The (11-20) facet of hexagonal NbHfCN (space group #187) (7.4-Å-thick slab) was studied in MACE-MPA-0 (machine-learned potential), where its surface energy per unit area equals 1.73 J m-2. Within PBE0@PBE, CdHgBe2S4 (space group P3m1) is found to have a theoretical band gap of 2.62 eV. The (010) facet of orthorhombic W2VGe2Si4 (space group #69) (12.0-Å-thick slab) was studied in GGA-PBE, where its electronic DOS in a window of about ±0.2 eV centered on the Fermi energy equals 0.629 states/eV per atom. Within GGA-PBE, body-centered cubic Li is found to have a unit-cell parameter a of 3.432 Å. When it is measured, a = 3.49 Å (bcc).